{"compound": "amorphous InGaZnO4 quenched at 3 K/ps", "system": "O atom (bonded to 2 In and 1 Ga; 3.90 Å from the defect) at an O vacancy (charge 0; the missing O was bonded to 2 Ga and 1 Zn; nearest metals Zn at 1.4 Å, Ga at 1.6 Å, Ga at 2.6 Å, Ga at 3.2 Å and Zn at 3.5 Å)", "method": "LAK on r²SCAN geometries", "remark": "such values missed their lab check; a learned potential made the glass", "quadrupole coupling C_Q of ¹⁷O [MHz]": 5.39}